nickel antimony sulfide in P2_1/c was studied in r2SCAN meta-GGA, where its Ni 3d projected DOS at the Fermi level (states/eV per Ni atom) equals 0.60, its Sb 5s projected DOS at the Fermi level (states/eV per Sb atom) equals 0.085, its Sb 5p projected DOS at the Fermi level (states/eV per Sb atom) equals 0.23 and its S 3p projected DOS at the Fermi level (states/eV per S atom) equals 0.24.
Within r2SCAN meta-GGA, MgZnGe in P4/nmm is found to have a heat of formation of -0.1 eV atom⁻¹.
Rb3Ag2NpBr9 in P-3m1 was studied in r2SCAN+rVV10, where its electron density-of-states effective mass equals 7.8 m_0, its electron effective density of states (Nc) at 300 K equals 5.5e+20 cm⁻³, its spacing of the two lowest conduction bands in the spin channel of the CBM equals 0.00 eV, its valence-band hole effective mass equals 2.2 m_0, its density-of-states mass md* for holes equals 2.9 m_0 and its effective density of states in the valence band at 300 K equals 1.3e+20 cm⁻³.
RbK3Cu2P2 in Pm was studied in r2SCAN+rVV10 shifted to the HSE06 gap, where its theoretical blueshift of the absorption onset from the bandgap equals 0.36 eV, its direct absorption onset at α = 10 μm⁻¹ equals 2.57 eV, its direct absorption coefficient at 589 nm equals 0.54 per μm and its limiting efficiency of a 0.5-micrometre-thick solar cell based on the direct absorption spectrum equals 17.6 %.
Within r2SCAN+rVV10, antimony phosphide in C2/m is found to have a theoretical Eg of 0.0 eV.
Ag2SbTe5 in P-1 was studied in r2SCAN+rVV10, where its Fermi-level density of states equals 0.31 per eV per atom.
Within r2SCAN+rVV10, CaBiInBr6 in P-31c is found to have a CBM effective mass of 1.10 m_0.
Within r2SCAN meta-GGA, KNi2In9 in P6/mmm is found to have a bulk elastic modulus of 51 GPa.
Sr4Au5Ge2 in P2/m was studied in r2SCAN meta-GGA, where its ħω_p (intraband, unscreened) equals 3.33 eV, its smallest principal Drude plasma energy ħω_p equals 2.52 eV, its energy of the lowest-lying plasmon equals 9.65 eV, its −Re(ε)/Im(ε) at a wavelength of 633 nm equals 0.79, its total solar absorptance of an opaque surface equals 44 % and its visible light transmission (VLT) through a 10 nm film equals 46 %.
KSbBr6 in P4_2/m was studied in HSE06 hybrid DFT, where its theoretical Eg equals 2.0 eV.
Within r2SCAN meta-GGA, Sr4CaAu2O8 in I4/mmm is found to have a theoretical Eg of 1.6 eV.
La6TiGe2S14 in P3 was studied in r2SCAN meta-GGA, where its second-order elastic constant C15 equals -1.3 GPa.
K2PbCoCl6 in P-1 was studied in r2SCAN+U+rVV10, where its m*h (16° off [101]) equals 1.1 m_0, its hole mass mh at 13° off the b-axis equals 2.5 m_0 and its m*h (17° off [11−1]) equals 21 m_0.
Within r2SCAN+rVV10, NiIrSb6 in C2/m is found to have a Vzz at the Ni nucleus of -1.87 ×10²¹ V/m², an asymmetry parameter of the electric field gradient at Ni of 0.63, a modulus of the nickel nuclear quadrupole coupling e²Qq/h of 7.32 MHz and a highest Ni NQR frequency of 3.90 MHz.
ZrRh2 in P63/mmc was studied in r2SCAN meta-GGA, where its Vzz at the Zr nucleus equals 0.83 ×10²¹ V/m², its asymmetry parameter of the electric field gradient at Zr equals 0.00, its modulus of the zirconium nuclear quadrupole coupling e²Qq/h equals 3.53 MHz and its highest Zr NQR frequency equals 1.06 MHz.
Within r2SCAN meta-GGA, titanium diphosphide in I4/mcm is found to have an average Ti Bader charge of 1.55 e and an average P Bader charge of -0.78 e.
Within r2SCAN meta-GGA, LiBa3TaO6 in R-3c is found to have a bulk elastic modulus of 93 GPa.
Y2PtSi2 in C2/m was studied in r2SCAN meta-GGA, where its ρ × λ (worst axis) equals 29.4 ×10⁻¹⁶ Ω m² and its transport spin polarization equals 18 %.
LaBi in Fm-3m was studied in HSE06 hybrid DFT, where its theoretical Eg^SOC equals 0.00 eV. Experimentally, it has a band gap of 0 eV (NaCl type, a metal, no gap).
Cu5Ge2Se7 in C2 was studied in r2SCAN meta-GGA, where its bulk elastic modulus equals 70 GPa.
Within r2SCAN+rVV10, Tl3Np3GeS8 in R-3m is found to have a total magnetic moment per atom of 0.7 μ_B/atom.
C3H3NO2S2 in P21/c was studied in r2SCAN+rVV10, where its first-order pressure coefficient of the electronic gap equals -125 meV/GPa, its theoretical band gap volume deformation potential equals 1.91 eV, its theoretical rate of change of the minimum vertical gap with the natural logarithm of volume equals 1.64 eV and its bulk modulus equals 15.3 GPa.
Within r2SCAN+rVV10, BaLaAuTe2S in Cmcm is found to have a theoretical Eg of 1.1 eV.
YCu2In5 in Immm was studied in r2SCAN meta-GGA, where its Vzz at the Y nucleus equals 3.97 ×10²¹ V/m², its asymmetry parameter of the electric field gradient at Y equals 0.37, its Vzz at the Cu nucleus equals 0.86 ×10²¹ V/m², its asymmetry parameter of the electric field gradient at Cu equals 0.18, its modulus of the copper nuclear quadrupole coupling e²Qq/h equals 4.55 MHz and its highest Cu NQR frequency equals 2.29 MHz.